First-principles data

CuAu-ordered GaInSb2
functional: GGA-PBE
ΔH_mix relative to InSb (F-43m) and GaSb (F-43m): 15.27 meV atom⁻¹